Computed values

Th13N14 [R-3m] by r²SCAN -> ρ 11.44 g/cm3, E_compound − E_competing phases 29 meV/atom, cohesive energy of the solid 7.07 eV/atom, D(E_F) 0.39 per eV per atom